| crystal | space group | theory | mean distance from the Ti site to its 10 nearest neighbours [Å] |
|---|---|---|---|
| ordered TiSi1.25Ge0.75 | Cm | r²SCAN | 2.705 |